DFT results

| Compound | Symmetry | Theory | Largest spin moment on one atom [μB] |
|---|---|---|---|
| NaLi2MoF6 | R-3 | r²SCAN | 1.992 |